| compound | system | theory | remark | adsorption energy before reaction (negative if bound) [eV] |
|---|---|---|---|---|
| Si(100)-(2×1), with one H on each dimer atom | etch step (*Si)2(*SiH)SiH + Br2(g) → (*Si)2(*SiH)SiBr + HBr(g) (Br2 replacing H), 1.18 nm² cell | r2SCAN+rVV10 | not checked against measurements | -0.36 |
| hydroxylated α-cristobalite SiO$_2$(101) with 4.9 single silanols per nm² | etch step (*NH)3SiF + H(g) → (*NH)2SiHF + *NH• (H• breaking the Si-N back bond, from the Si side; NH in place of three of the site's O neighbours), 1.63 nm² supercell | HSE06-D3(BJ)//r2SCAN+rVV10 with a ωB97M-V cluster correction | not checked against measurements | 0.01 |